{"compound": "hexagonal SrVO₃F", "space_group": "P6̄2m, hexagonal", "method": "r2SCAN meta-GGA", "crystal density [g/cc]": 3.73, "cohesion energy [eV atom⁻¹]": 5.77}
{"compound": "orthorhombic RhSbTe₂S", "space_group": "Pnma, orthorhombic", "method": "vdW-DF3-opt2", "crystal density [g/cc]": 6.98, "energy above the lowest-energy combination of other phases [meV per atom]": 96}